r2SCAN ΔSCF on r2SCAN+rVV10 geometries predicts that a W atom (in Cl4W; bonded to 4 Cl, and to 2 Ir of the surface) of the adsorbed product of the step WCl5 → WCl4* + Cl* on adsorbate-free Ir(111) (surface concentration Γ = 0.98 nm⁻²) (remark: not checked against measurements; the product may have lower forms; about the mean of a spin-split line; less sure for a transition metal in a compound) has a W 4f7/2 BE shift from W with 6 bonded F neighbors in WF6 vapor (WF of the adsorbate-free surface added) of -7.87 eV, a W 4f7/2 binding-energy shift excluding final-state relaxation, with the pre-adsorption surface work function added (reference: W bonded to 6 F in gas-phase WF6) of -3.56 eV and a final-state (FS) term of the W 4f7/2 CLS (ref. W bound to 6 F in WF6 gas, adsorbate-free surface WF added) of -4.31 eV.